| crystal | space group | functional | result |
|---|---|---|---|
| K2Ac2IrO7 | R-3c | DFT (r2SCAN) | magnitude of the Ir spin magnetic moment with spin-orbit coupling 1.09 μ_B |
| V2TaSb | #131 | DFT (r2SCAN) | magnitude of the V spin magnetic moment with spin-orbit coupling 0.47 μ_B |
| FeLa2SbO7 | #74 | r²SCAN+U | magnitude of the Fe spin magnetic moment with spin-orbit coupling 4.04 μ_B |
| Ir3UB2 | #191 | DFT (r2SCAN) | magnitude of the U spin magnetic moment with spin-orbit coupling 1.92 μ_B |